First-principles data

We ran transition-state theory on optB88-vdW//r2SCAN+rVV10 (no better than guessing on published processes) on the initial uptake of (cyclopentadienyl)tris(dimethylamido)hafnium after the inhibitor 2,2,6,6-tetramethyl-3,5-heptanedione (enol) (100 Pa; a layer with a one-molecule gap in each cell wherever it stays) on clean (111) surface of copper in comparison with amorphous SiO₂ bearing 4.1 OH per square nanometer (precursor at 10 Pa) (remark: r2SCAN+rVV10 missed its lab check on sticking probabilities; first steps on ideal surfaces, not a film's selectivity; one patch of a glass that a learned potential made; the slab has a lower form; this approach missed its lab check on selectivity; uptake on Cu(111) may be too high; uptake on SiO2 is rough) and found that its decadic logarithm of the uptake rate ratio r(Cu(111))/r(SiO₂) at 150 °C is 0.0, its decadic logarithm of the uptake rate ratio r(Cu(111))/r(SiO₂) at 250 °C is 0.0 and its decadic logarithm of the uptake rate ratio r(Cu(111))/r(SiO₂) at 350 °C is -1.3.